Task: estimate the r2SCAN+D3(BJ)-ATM result for a neutral S vacancy (site 3 of 3) in Cd6S5Se (space group R3) (24-atom cell, from the pure elements).
Answer: formation energy 3.27 eV

Task: estimate the vdW-DF-C09 result for a neutral indium vacancy (next to 1 Ga and 3 Te) in ordered In<sub>0.5</sub>Ga<sub>0.5</sub>Se<sub>0.5</sub>Te<sub>0.5</sub> (space group R3m, No. 160) (32-site supercell, all Δμ = 0 relative to the elemental phases) (remark: doubtful: it includes the strain energy of another functional's geometry).
Answer: formation energy 2.06 eV

Task: estimate the r2SCAN+SOC result for a neutral Y-on-Pd antisite (next to 3 Tl and 6 Y) in YPdTl (space group P31m) (27-atom cell, from the pure elements) (remark: doubtful: it includes the strain energy of another functional's geometry).
Answer: formation energy 3.07 eV

Task: estimate the DFT-LDA result for a neutral La interstitial in LaHf2Ir2 (space group I4/mmm) (25-atom cell, from the pure elements) (remark: doubtful: it includes the strain energy of another functional's geometry).
Answer: formation energy 1.73 eV

Task: estimate the GGA-PBEsol result for a neutral Zr vacancy in Zr2AgAl2 (space group P4/mbm) (40-atom cell, from the pure elements).
Answer: formation energy 3.11 eV

Q: What does GGA-PBEsol give for a neutral C interstitial in LaAg4Zn8 (space group C2/m) (26-atom cell, from the pure elements)?
A: The formation energy is 1.59 eV.

Q: What does HSE06 hybrid DFT give for a neutral chromium-on-aluminum antisite in La<sub>3</sub>CrAl<sub>3</sub>Ge<sub>2</sub> (space group P31m, No. 157) (27-site supercell, all Δμ = 0 relative to the elemental phases) (remark: doubtful: it includes the strain energy of another functional's geometry)?
A: The formation energy is 1.72 eV.

Q: What does HSE06 hybrid DFT give for a neutral indium-on-niobium antisite in a sheet of InNbO<sub>3</sub> (30-site supercell, all Δμ = 0 relative to the elemental phases) (remark: doubtful: it includes the strain energy of another functional's geometry)?
A: The formation energy is 6.37 eV.

Q: What does GGA-PBEsol give for a neutral C vacancy (site 1 of 3) in HfTi3Mo4C8 (space group P2/m) (32-atom cell, from the pure elements)?
A: The formation energy is -0.31 eV.

Q: What does vdW-DF3-opt2 give for a neutral gold vacancy (next to 1 Au, 1 In and 6 Sn) in AuCuInSn<sub>3</sub> (space group P3m1, No. 156) (36-site supercell, all Δμ = 0 relative to the elemental phases) (remark: doubtful: it includes the strain energy of another functional's geometry)?
A: The formation energy is 0.55 eV.

Q: What does GGA-PBEsol give for a neutral strontium vacancy in Sr<sub>2</sub>RuGaN (space group P4/mmm, No. 123) (30-site supercell, all Δμ = 0 relative to the elemental phases)?
A: The formation energy is 0.60 eV.

Q: What does SevenNet-l3i5 (machine-learned potential) give for a neutral hafnium vacancy (site 2 of 2) in Hf<sub>3</sub>Co<sub>2</sub>Ni<sub>2</sub>Si<sub>5</sub> (space group Pmm2, No. 25) (24-site supercell, all Δμ = 0 relative to the elemental phases)?
A: The formation energy is 3.52 eV.

Task: estimate the GGA-PBEsol result for a neutral chlorine vacancy (2-fold site) in osmium tetrachloride (space group Cmmm, No. 65) (30-site supercell, μ_Os at the Os-rich limit) (remark: doubtful: it includes the strain energy of another functional's geometry).
Answer: formation energy 2.59 eV

Task: estimate the SevenNet-l3i5 (machine-learned potential) result for neutral interstitial boron in NaBa<sub>3</sub>N (space group P6<sub>3</sub>/mmc, No. 194) (30-site supercell, all Δμ = 0 relative to the elemental phases).
Answer: formation energy 0.19 eV

Task: estimate the r2SCAN+D3(BJ) result for a neutral Pt-on-Se antisite (site 9 of 9) in VPt4SSe9 (space group P3m1) (45-atom cell, from the pure elements).
Answer: formation energy 0.99 eV

Q: What does GGA-PBEsol give for a neutral zirconium vacancy (4-fold site) in Zr<sub>3</sub>SiO<sub>8</sub> (space group I-42m, No. 121) (24-site supercell, all Δμ = 0 relative to the elemental phases)?
A: The formation energy is 16.48 eV.

Q: What does BEEF-vdW give for a neutral Fe-on-Cu antisite in Ba3Cu2Fe2O5Se2 (space group I4/mmm) (28-atom cell, from the pure elements) (remark: not the ground state; doubtful: it includes the strain energy of another functional's geometry)?
A: The formation energy is 0.56 eV.

Q: What does DFT-LDA give for a neutral aluminum-on-nickel antisite (site 2 of 3) in Rh<sub>2</sub>Ni<sub>5</sub>Al<sub>7</sub> (space group P2/m, No. 10) (28-site supercell, all Δμ = 0 relative to the elemental phases) (remark: doubtful: it includes the strain energy of another functional's geometry)?
A: The formation energy is 1.41 eV.

Q: What does GGA-PBEsol give for a neutral molybdenum vacancy (site 4 of 4) in TaMo<sub>3</sub> (space group P4/mmm, No. 123) (32-site supercell, μ_Ta at the Ta-rich limit)?
A: The formation energy is 3.42 eV.

Task: estimate the GGA-PBEsol result for a neutral palladium vacancy in La<sub>2</sub>PdSi<sub>3</sub> (space group P6/mmm, No. 191) (24-site supercell, all Δμ = 0 relative to the elemental phases).
Answer: formation energy 2.38 eV

Task: estimate the GGA-PBEsol result for a neutral oxygen vacancy (next to 2 Ti) in ordered PbZr<sub>0.5</sub>Ti<sub>0.5</sub>O<sub>3</sub> (space group P4mm, No. 99) (30-site supercell, all Δμ = 0 relative to the elemental phases).
Answer: formation energy 4.68 eV

Q: What does GGA-PBEsol give for a neutral indium vacancy in In<sub>2</sub>GaAl<sub>3</sub>Sb<sub>6</sub> (space group P1, No. 1) (36-site supercell, all Δμ = 0 relative to the elemental phases) (remark: doubtful)?
A: The formation energy is 2.28 eV.

Q: What does r2SCAN+rVV10 give for a neutral yttrium-on-gold antisite in Ba<sub>2</sub>YAuO<sub>6</sub> (space group Fm-3m, No. 225) (40-site supercell, all Δμ = 0 relative to the elemental phases)?
A: The formation energy is -5.24 eV.

Q: What does MS0 give for a neutral Te-on-S antisite (site 2 of 7) in W3VS7Te (space group P3m1) (36-atom cell, from the pure elements) (remark: doubtful: it includes the strain energy of another functional's geometry)?
A: The formation energy is 1.41 eV.

Task: estimate the r2SCAN+D3(BJ)+SOC result for a neutral silicon vacancy in YIrSi (space group Pnma, No. 62) (24-site supercell, all Δμ = 0 relative to the elemental phases) (remark: doubtful: it includes the strain energy of another functional's geometry).
Answer: formation energy 3.13 eV

Task: estimate the GGA-PBEsol result for a neutral scandium vacancy (6-fold site) in ordered Sc<sub>1.5</sub>Al<sub>1.5</sub>NO<sub>3</sub> (space group C2/m, No. 12) (28-site supercell, all Δμ = 0 relative to the elemental phases).
Answer: formation energy 10.08 eV

Task: estimate the GGA-PBEsol result for a neutral vanadium-on-platinum antisite (12-fold site) in V<sub>2</sub>FePt<sub>6</sub> (space group P-62m, No. 189) (27-site supercell, all Δμ = 0 relative to the elemental phases) (remark: not the ground state; doubtful).
Answer: formation energy -0.18 eV

Task: estimate the DFT-LDA result for a neutral Se interstitial in Nb3MoS7Se (space group R3m) (36-atom cell, from the pure elements) (remark: doubtful: it includes the strain energy of another functional's geometry).
Answer: formation energy 1.27 eV

Q: What does GGA-PBEsol give for a neutral tin vacancy in La<sub>2</sub>Ga<sub>2</sub>Sn (space group P4/mbm, No. 127) (30-site supercell, all Δμ = 0 relative to the elemental phases)?
A: The formation energy is 2.65 eV.

Q: What does vdW-DF-C09 give for a neutral gallium vacancy in Ru<sub>3</sub>GaAl<sub>2</sub> (space group Cmmm, No. 65) (24-site supercell, all Δμ = 0 relative to the elemental phases) (remark: doubtful: it includes the strain energy of another functional's geometry)?
A: The formation energy is 3.87 eV.

Task: estimate the PET-OMat-S (machine-learned potential) result for a neutral cobalt vacancy (14-fold site) in Fe<sub>5</sub>Co<sub>6</sub>Si (space group Immm, No. 71) (24-site supercell, all Δμ = 0 relative to the elemental phases).
Answer: formation energy 1.48 eV

Q: What does optB88-vdW give for a neutral niobium-on-gallium antisite in Nb<sub>2</sub>Co<sub>2</sub>GaBi (space group I-42d, No. 122) (24-site supercell, all Δμ = 0 relative to the elemental phases) (remark: doubtful: it includes the strain energy of another functional's geometry)?
A: The formation energy is 2.98 eV.